Computed values

crystal; space group; case; theory; remark; result
NdNiSb; P63/mmc; -; r²SCAN; 4f moments left out; magnetic moment 0.00 μB per atom
Hf4CS; P-6m2; (0001) surface; r²SCAN; -; E_vac − EF 5.05 eV
Sn in +2% strained Si(001) in the presence of Cl (Δμ = −0.06 eV); -; -; LDA; -; "surface formation energy 0.377 J m⁻²; distance from a phase boundary 0.97 eV; energy change on segregation -0.108 eV"
Yb2SbH; P4/nmm, no. 129; -; r²SCAN+rVV10; -; "theoretical density 9.20 g/cm³; cohesive energy (E_coh) 3.47 eV/atom; DOS at EF 0.602 per eV per atom"
LiSr2Cu3Se4; Pmn21, no. 31; -; HSE; -; calculated band gap Eg 2.06 eV
La2Ru5B4; Fmmm, no. 69; -; r²SCAN; -; "theoretical density 8.68 g/cm³; energy relative to the most stable decomposition products 44 meV/atom; cohesive energy (E_coh) 6.32 eV/atom; DOS at EF 0.60 per eV per atom"
Ba3Al2Si2H2; R-3m, no. 166; (0001) facet; r²SCAN+rVV10; -; surface energy 0.44 J m⁻²
AlOBr; Pca21, no. 29; -; r²SCAN+rVV10; -; formation enthalpy -2.40 eV/atom
Ni4Al3Si; R3, no. 146; -; r²SCAN; -; V/N 11.7 Å³ per atom
MoSeBr; F-43m, no. 216; -; HSE06+D3; -; "calculated Eg^dir 1.78 eV; theoretical density 6.83 g/cm³; energy relative to the most stable decomposition products 20 meV/atom"
Rh2Te; Cmcm, no. 63; -; r²SCAN; -; V/N 21.3 Å³ per atom
Mg3Rh8In4Sn3; Cmmm, no. 65; -; r²SCAN; -; "theoretical density 9.36 g/cm³; energy relative to the most stable decomposition products 67 meV/atom; cohesive energy (E_coh) 4.30 eV/atom; DOS at EF 0.34 per eV per atom"
Y3PbB; Pm-3m; (210) surface; r²SCAN; -; surface energy 1.38 J m⁻²
ZrCu2P2; P-3m1; (01-11) surface; RPBE; -; DFT-RPBE adsorption energy E_ads of H 0.75 eV
LaZrPt; P4/nmm, no. 129; -; r²SCAN; -; formation enthalpy -0.91 eV/atom
Rh2Si; Pnma, no. 62; (112) facet; r²SCAN; -; surface energy 2.07 J m⁻²
ZrTe5; Cmcm; (010) surface; GGA-PBE; -; surface energy 0.01 J m⁻²
ReRh2Pt; Pmma; (001) surface; RPBE; -; "DFT-RPBE adsorption energy E_ads of N 0.79 eV; DFT-RPBE adsorption energy E_ads of O 1.42 eV; DFT-RPBE ΔΔE_ads(N − O) -0.62 eV"
C_B(0,0) C_B(1,2) C_N(1,1) C_N(1,2) defect in hBN; -; -; ΔSCF with r²SCAN; -; triplet energy ET 1.29 eV
CsPt2P2; I4/mmm, no. 139; -; r²SCAN+rVV10; -; formation enthalpy -0.55 eV/atom
CrOCl; Pmmn, no. 59; element: Cr; r²SCAN+U+V (U and V by linear response); -; maximum atomic moment m_max within r²SCAN+U+V 2.52 μ_B
NaIr2B2; I4/mmm, no. 139; (001) facet; r²SCAN; -; E_vac − EF 1.62 eV
Cs2Pd3P2; P-3m1, no. 164; (0001) facet; r²SCAN+rVV10; -; surface energy 0.12 J m⁻²
10^18 cm⁻³ Zn-doped GaSe from growth at 900 °C and anion share 0.8; -; -; HSE06 defect energies in mass action; in holes, at the solubility limit; log10 of the doping limit in cm⁻³ 16.28